Crystal; Case; Method; Remark; O 1s binding energy (referenced to the vacuum level of the adsorbate-free surface, calibrated to one measured line) [eV]; O 1s CLS relative to the substrate component [eV]
silanol-terminated SiO2 (α-cristobalite, (101) face) with 4.9 single ≡Si–OH sites per nm²; "surface O atom (bonded to H and Si, and to Co of the adsorbate; level with the adsorbate-free surface's top heavy atom) beside the adsorbed product of the step O-Co(C5H5)* + H2O2 → O-Co(OOH)* + CpH (earlier: CoCp2 binds at O-H and loses Cp as CpH), adsorbate coverage of 0.61 per nm²"; PBEsol ΔSCF on r2SCAN+rVV10 geometries; "its lab check passed, but had no case like this; the product may have lower forms"; 539.22; 1.27